At the r2SCAN+rVV10 shifted to the HSE06 gap level, Ba2Se3 (C2/m) shows a refractive index extrapolated to infinite wavelength of 2.58, a high-frequency dielectric constant ε_∞ of 6.64, an index of refraction at 589 nm of 2.99, an optical birefringence (λ → ∞) of 0.976, a Δn at 589 nm of 1.674 and an energy at which direct absorption first reaches 1 per micrometre of 2.34 eV.

According to r2SCAN+rVV10 shifted to the HSE06 gap, C3H5N5 (P21/c) has a refractive index extrapolated to infinite wavelength of 1.79, a high-frequency dielectric constant ε_∞ of 3.21, an index of refraction at 589 nm of 1.83, an optical birefringence (λ → ∞) of 0.448, a Δn at 589 nm of 0.498 and an Abbe number (ν_d) of 28.

When SiO2 (amorphous) is measured, the electronic permittivity is 2.15 (high-frequency dielectric constant). When SiO2 (phase not stated) is measured, the refractive index is 1.55 (average index). When SiO2 (quartz, P3121) is measured, the size of the birefringence is 0.009 (amethyst quartz). At the r2SCAN shifted to the HSE06 gap level, SiO2 (I-42d) shows a refractive index extrapolated to infinite wavelength of 1.45, a high-frequency dielectric constant ε_∞ of 2.11, an index of refraction at 589 nm of 1.46, an optical birefringence (λ → ∞) of 0.005, a Δn at 589 nm of 0.005 and an Abbe number (ν_d) of 90.

At the r2SCAN+U+rVV10 shifted to the HSE06 gap level, CsKMnI4 (P2_1/m) shows a refractive index extrapolated to infinite wavelength of 1.83, a high-frequency dielectric constant ε_∞ of 3.35, an index of refraction at 589 nm of 1.88, an optical birefringence (λ → ∞) of 0.015, a Δn at 589 nm of 0.015 and an Abbe number (ν_d) of 24.